Within r2SCAN-L, a substitutional tantalum impurity at the cobalt site in Co₃Si [#194] (1 out of 18) (remark: doubtful: it includes the strain energy of another functional's geometry) is found to have a substitutional energy of 0.02 eV.
A substitutional tin impurity at the niobium site in Nb₄O₅ [#137] (1 out of 16) was studied in DFT (r2SCAN), where its substitutional energy equals 3.18 eV.
Within rVV10, P substituting for S (site 1 of 4) in Hf2ZrNbS8 [P-3m1] (1 in 24) is found to have a substitutional energy of 2.63 eV.
A substitutional gadolinium impurity at the yttrium site (site 2 of 3) in monoclinic Y₂O₃ [#12] (1 out of 18) was studied in DFT (PBEsol), where its substitutional energy equals 0.25 eV.
Within DFT (PBEsol), a substitutional germanium impurity at the manganese site in Heusler MnCo₂Si (1 out of 8) is found to have a substitutional energy of 0.55 eV.
A substitutional platinum impurity at the palladium site in La₂Ir₃PdAl₄ [#115] (1 out of 4) was studied in hybrid DFT (HSE06), where its substitutional energy equals -0.60 eV.
A substitutional aluminum impurity at the tin site in PbSnO₃ [#148] (1 out of 8) was studied in MACE-MPA-0 (machine-learned potential) (remark: doubtful: it relaxed to a cell whose proportions differ from the given one's by over 8%), where its substitutional energy equals -2.27 eV.
Within DFT (PBEsol), N substituting for O (site 4 of 6) in RbMnO2 [P-1] (1 in 12) (remark: not the ground state) is found to have a substitutional energy of 2.94 eV.
C substituting for P in Y8As4P3S [R-3m] (1 in 6) was studied in r2SCAN+SOC (remark: doubtful: it includes the strain energy of another functional's geometry), where its substitutional energy equals 3.43 eV.
Within hybrid DFT (HSE06), a substitutional tantalum impurity at the vanadium site (6-fold site) in Mo₂V₂STe₇ [#156] (1 out of 6) (remark: doubtful: it includes the strain energy of another functional's geometry) is found to have a substitutional energy of -0.05 eV.
A substitutional bismuth impurity at the tellurium site in Cs₂PdSeTe [#8] (1 out of 7) was studied in DFT (PBEsol), where its substitutional energy equals 1.59 eV.
Sb substituting for Ca in Ca4Al6O13 [I-43m] (1 in 8) was studied in DFT (LDA) (remark: doubtful: it includes the strain energy of another functional's geometry), where its substitutional energy equals 6.30 eV.
Pd substituting for Ag in AuAgF6 [P312] (1 in 6) was studied in DFT (r2SCAN), where its substitutional energy equals 0.15 eV.
Within r2SCAN+rVV10, a substitutional tantalum impurity at the molybdenum site in TiNbMo [#156] (1 out of 9) is found to have a substitutional energy of 0.29 eV.
Within PET-OMAD-S (machine-learned potential), a substitutional aluminum impurity at the tin site (site 1 of 2) in CaRu₄Sn₆ [#121] (1 out of 18) is found to have a substitutional energy of 0.14 eV.
A substitutional rhodium impurity at the indium site in delafossite CuInO₂ (1 out of 7) was studied in DFT (r2SCAN), where its substitutional energy equals 2.13 eV.